When O adsorbed on clean W(110), coverage 3.5 nm⁻² (0.85 nm² surface cell) is calculated with r2SCAN+rVV10 (remark: from a provisional projection), the mean ICOHP of the intact back bonds to W before the modification (surface W bonded to 1 O of the added atoms) is -2.60 eV and the mean ICOHP of the intact back bonds to W after the modification (surface W bonded to 1 O of the added atoms) is -2.40 eV.